Calculated properties

[r2SCAN on HSE06 geometries] diamond cubic Si (Fd-3m, cubic), Au substitutional adjacent to the C interstitial, charge -2, spin 1/2, about Cs symmetry, nucleus: Si with 4 Si at 2.33 to 2.37 Å, 3.29 Å from the atom with the most spin, mean of 2 alike (remark: another electronic state than HSE06's; the isotropic part lacks core polarization): isotropic ²⁹Si hyperfine coupling a = -50.7 MHz, axial ²⁹Si hyperfine coupling b (A∥ = a + 2b) = -2.87 MHz